* PtNiAl3 in P3m1, (11-20) surface, 8.2 Å film: DFT (r2SCAN) near-Fermi-level density of states (DOS, window half-width ≈ 0.2 eV) 0.316 states/eV per atom
* ScAuGe in F-43m, (110) surface, 6.7 Å film: DFT-PBE mean nearest-neighbour distance 2.710 Å, distance between the top and bottom atomic planes of the slab 5.380 Å, minimum distance between any two atoms 2.594 Å
* monoclinic NbTiCN in C2/m, (010) facet, film thickness 6.1 Å: DFT (r2SCAN) near-Fermi-level density of states (DOS, window half-width ≈ 0.2 eV) 0.427 states/eV per atom
* orthorhombic PbSe in Cmcm, ultrathin sheet, 3 monolayers: HSE06@PBE electron affinity χ 3.34 eV; vs expt.: PbSe (Fm-3m): electron affinity 4.2 eV